ScBe2 in P6/mmm, #191 was studied in r2SCAN, where its volume per atom equals 13.8 Å^3/atom.